Calculated properties

Ti4PbC3 (P6_3/mmc) | r²SCAN | density of states N(E) averaged over approximately EF ± 0.4 eV 0.331 states/eV per atom
TaPt4S7Se3 (P3m1), [1-100], [0001] shear strain component = +6.75% | HSE06+D3(BJ) | density of states N(E) averaged over approximately EF ± 0.4 eV 0.116 states/eV per atom